DFT results

According to HSE12s, a (100) slab of Co3 Ta1 (I4/mmm, #139) (3.6 Å film) has a theoretical band gap Eg of 0.00 eV.
According to BEEF-vdW, a (110) slab of In1 Sn1 (I41/amd, #141) (8.6 Å film) has a theoretical band gap Eg of 0.00 eV. Experiment gives bulk In1 Sn1 (phase not stated) a band gap of 0 eV (a metal, no gap).
According to hybrid DFT (HSE06), a (11-20) slab of C1 Ca1 F1 O3 Rb1 (P-6m2, #187) (10.2 Å film) has a theoretical band gap Eg of 5.43 eV.
According to DFT (r2SCAN), a (001) slab of O3 Sr2 Zn1 (C2/c, #15) (17.7 Å film) has a theoretical band gap Eg of 2.65 eV.
At the r²SCAN+rVV10 level, a (010) slab of B1 Fe1 Ir1 (Fdd2, #43) (9.7 Å film) shows a theoretical band gap Eg of 0.00 eV.
At the DFT (PBEsol) level, a (110) slab of Ag1 Ca2 Y1 (P4mm, #99) (10.3 Å film) shows a theoretical band gap Eg of 0.00 eV.
According to r²SCAN+rVV10, a (001) slab of F4 Li1 Y1 (I41/a, #88) (10.7 Å film) has a theoretical band gap Eg of 7.83 eV. Measurements on bulk F4 Li1 Y1 (scheelite, I41/a) find a band gap of 10.3 eV (single crystal).
According to SG4, Al1 Ga1 In3 N5 (Imm2, #44) has a theoretical band gap Eg of 0.29 eV.
At the DFT (PBEsol) level, a (110) slab of Pd2 Sc1 Ti1 (P4/mmm, #123) (4.5 Å film) shows a theoretical band gap Eg of 0.00 eV.
At the hybrid DFT (HSE06) level, Co3 Pd1 (I4/mmm, #139) shows a theoretical band gap Eg of 0.00 eV.
At the HSE12s level, the (001) surface of Pt3Sn4 (C2/m) (5.4 Å film) shows a theoretical band gap Eg of 0.00 eV.
At the hybrid DFT (HSE06) level, a (110) slab of Al1 Cu1 Nb1 Ni1 (F-43m, #216) (4.2 Å film) shows a theoretical band gap Eg of 0.00 eV.
At the HSE06@PBE level, ordered CdS0.75Te0.25 (Cm, #8) shows a theoretical band gap Eg of 1.15 eV.
According to HSE12s+SOC, a (11-20) slab of B1 Ga1 N1 P1 (P3m1, #156) (4.8 Å film) has a theoretical band gap Eg of 2.07 eV.
At the hybrid DFT (HSE06) level, Cr2 Nb2 Ti1 V2 (C2/m, #12) shows a theoretical band gap Eg of 0.00 eV.
According to SCAN, Hf1 S8 Ti1 Zr2 (C222, #21) has a theoretical band gap Eg of 0.41 eV.
According to hybrid DFT (HSE06), Cu2 La2 O5 (Pbam, #55) has a theoretical band gap Eg of 0.00 eV.
According to HISS, a (100) slab of Cr1 K1 Na2 O4 (I-42m, #121) (5.7 Å film) has a theoretical band gap Eg of 3.64 eV.
According to DFT (r2SCAN), FeB-type TiSi (Pnma) has a theoretical band gap Eg of 0.00 eV. Experimentally, it has a band gap of 0 eV (metallic, no gap).
At the HISS level, ordered CdS0.6Se0.4 (Imm2, #44) shows a theoretical band gap Eg of 2.08 eV.
At the hybrid DFT (HSE06) level, Br6 Na1 Rb1 Te1 (P312, #149) shows a theoretical band gap Eg of 3.37 eV.
According to HSE06+D3, a 2D slab of Ca1 F12 Sb2 (P-1, #2) (2 layers) has a theoretical band gap Eg of 7.44 eV.
According to hybrid DFT (HSE06), a (010) slab of Sb2 Sr1 (P21/m, #11) (6.5 Å film) has a theoretical band gap Eg of 0.00 eV.
According to hybrid DFT (HSE06), a (110) slab of Co3 Ti2 Y1 (P4/mmm, #123) (6.3 Å film) has a theoretical band gap Eg of 0.00 eV.